First-principles data

* Mg6MnVO8 in P4/mmm: r²SCAN+U largest local spin moment inside an integration sphere 4.14 μB